Calculated properties

LAK on r2SCAN geometries run on amorphous In-Zn-O with In:Zn = 1:2, metal with the most spin at an O vacancy (charge +1) (remark: not checked against measurements; a learned potential made the glass; the isotropic part lacks core polarization; such forms are almost never the stable ones; most sites may ionize in a larger cell) finished: isotropic ⁶⁷Zn hyperfine coupling (mean over 5 sites where that is Zn) = 174 MHz, isotropic ⁶⁷Zn hyperfine coupling (lowest of 5 sites where that is Zn) = 97.0 MHz, isotropic ⁶⁷Zn hyperfine coupling (highest of 5 sites where that is Zn) = 287 MHz, scatter (1σ) of the isotropic ⁶⁷Zn hyperfine coupling (over 5 sites where that is Zn) = 78 MHz
LAK on r2SCAN geometries run on a-InGaZnO4, Zn atom (neighbours O at 1.90, 1.94, 2.10 and 2.17 Å; nearest metal Zn at 2.65 Å; 2.21 Å from the defect) at an O vacancy (charge +1; the missing O was bonded to 1 In, 1 Ga and 2 Zn; nearest metals Ga at 1.9 Å, Zn at 2.2 Å, Zn at 2.3 Å, In at 2.5 Å and Zn at 3.3 Å) (remark: not checked against measurements; a learned potential made the glass; it may ionize in a larger cell; the isotropic part lacks core polarization; this form is never the stable one in HSE06) finished: contact hyperfine coupling to the Zn-67 nucleus = 8.8 MHz, zinc-67 principal hyperfine parameter A of smallest magnitude = 5.6 MHz, intermediate-magnitude principal value of the ⁶⁷Zn hyperfine tensor = 9.1 MHz, principal value of A(⁶⁷Zn) with the largest magnitude = 11.6 MHz
LAK on r2SCAN geometries run on amorphous In-Zn-O with In:Zn = 1:3, Zn atom (neighbours O at 1.89, 1.96 and 2.01 Å; nearest metal In at 2.86 Å; 2.28 Å from the defect) at an O vacancy (charge +1; the missing O was bonded to 4 Zn; nearest metals Zn at 1.9 Å, Zn at 2.1 Å, Zn at 2.3 Å, Zn at 2.4 Å and Zn at 3.4 Å) (remark: not checked against measurements; a learned potential made the glass; the structure isn't a minimum in HSE06; it may ionize in a larger cell; the isotropic part lacks core polarization; this form is never the stable one in HSE06) finished: contact hyperfine coupling to the Zn-67 nucleus = 16.4 MHz, zinc-67 principal hyperfine parameter A of smallest magnitude = 11.9 MHz, intermediate-magnitude principal value of the ⁶⁷Zn hyperfine tensor = 14.8 MHz, principal value of A(⁶⁷Zn) with the largest magnitude = 22.6 MHz
LAK on r2SCAN geometries run on amorphous Ga-Zn-O with Ga:Zn = 1:1, Zn atom (neighbours O at 1.98, 2.01, 2.08 and 2.14 Å; nearest metal Ga at 2.91 Å; 2.14 Å from the defect) at an O vacancy (charge +1; the missing O was bonded to 2 Ga and 1 Zn; nearest metals Ga at 1.8 Å, Zn at 2.1 Å, Ga at 2.6 Å, Zn at 3.2 Å and Ga at 3.5 Å) (remark: not checked against measurements; a learned potential made the glass; the isotropic part lacks core polarization; this form is never the stable one in HSE06) finished: contact hyperfine coupling to the Zn-67 nucleus = 42.3 MHz, zinc-67 principal hyperfine parameter A of smallest magnitude = 37.4 MHz, intermediate-magnitude principal value of the ⁶⁷Zn hyperfine tensor = 39.5 MHz, principal value of A(⁶⁷Zn) with the largest magnitude = 50.1 MHz
LAK on r2SCAN geometries run on amorphous Ga-Zn oxide (Ga:Zn = 2:1), Zn atom (neighbours O at 1.97, 2.09, 2.12, 2.16 and 2.21 Å; nearest metal Zn at 2.82 Å; 2.71 Å from the defect) at an O vacancy holding two H (charge +1; as two H on metals; the missing O was bonded to 2 Ga and 2 Zn; nearest metals Ga at 2.2 Å, Zn at 2.4 Å, Ga at 2.4 Å, Zn at 2.6 Å and Ga at 3.6 Å) (remark: a learned potential made the glass; the isotropic part lacks core polarization; this form is never the stable one in HSE06) finished: contact hyperfine coupling to the Zn-67 nucleus = -9.9 MHz, zinc-67 principal hyperfine parameter A of smallest magnitude = -9.7 MHz, intermediate-magnitude principal value of the ⁶⁷Zn hyperfine tensor = -10.0 MHz, principal value of A(⁶⁷Zn) with the largest magnitude = -10.1 MHz
LAK on r2SCAN geometries run on amorphous In-Zn-O with In:Zn = 1:5, Zn atom (neighbours O at 1.90 and 1.93 Å; nearest metal Zn at 2.69 Å; 2.02 Å from the defect) at an O vacancy (charge +1; the missing O was bonded to 1 In and 4 Zn; nearest metals Zn at 2.0 Å, Zn at 2.0 Å, Zn at 2.0 Å, In at 2.5 Å and Zn at 2.7 Å) (remark: not checked against measurements; a learned potential made the glass; it may ionize in a larger cell; the isotropic part lacks core polarization; this form is never the stable one in HSE06) finished: contact hyperfine coupling to the Zn-67 nucleus = 123 MHz, zinc-67 principal hyperfine parameter A of smallest magnitude = 115 MHz, intermediate-magnitude principal value of the ⁶⁷Zn hyperfine tensor = 120 MHz, principal value of A(⁶⁷Zn) with the largest magnitude = 135 MHz
r2SCAN run on amorphous In-Ga-Zn oxide (In:Ga:Zn = 1:3:2), Zn atom (neighbours O at 1.94, 1.97, 1.98 and 2.07 Å; nearest metal Ga at 2.94 Å; 4.92 Å from the defect) at an O vacancy (charge +1; the missing O was bonded to 1 In and 2 Ga; nearest metals Ga at 1.8 Å, Ga at 1.8 Å, In at 2.5 Å, Ga at 3.0 Å and Zn at 3.2 Å) (remark: not checked against measurements; a learned potential made the glass; the isotropic part lacks core polarization; this form is never the stable one in HSE06) finished: contact hyperfine coupling to the Zn-67 nucleus = 12.8 MHz, zinc-67 principal hyperfine parameter A of smallest magnitude = 11.8 MHz, intermediate-magnitude principal value of the ⁶⁷Zn hyperfine tensor = 12.2 MHz, principal value of A(⁶⁷Zn) with the largest magnitude = 14.4 MHz
r2SCAN run on amorphous Ga-Zn-O with Ga:Zn = 1:5, Zn atom (neighbours O at 1.92, 1.98 and 2.02 Å; H at 1.72 Å; nearest metal Ga at 2.96 Å; 1.72 Å from the defect) at an O vacancy holding one H (charge 0; as H on metal; the missing O was bonded to 1 Ga and 3 Zn; nearest metals Ga at 1.7 Å, Zn at 2.0 Å, Zn at 2.0 Å, Zn at 2.2 Å and Zn at 3.1 Å) (remark: not checked against measurements; a learned potential made the glass; the isotropic part lacks core polarization; this form is never the stable one in HSE06) finished: contact hyperfine coupling to the Zn-67 nucleus = 9.8 MHz, zinc-67 principal hyperfine parameter A of smallest magnitude = 7.9 MHz, intermediate-magnitude principal value of the ⁶⁷Zn hyperfine tensor = 8.7 MHz, principal value of A(⁶⁷Zn) with the largest magnitude = 12.8 MHz